formula	symmetry	method	remark	highest zone-center phonon frequency [cm⁻¹]
RbCl2F	Cm	PET-MAD-S 1.6 (machine-learned potential)	without LO-TO splitting	365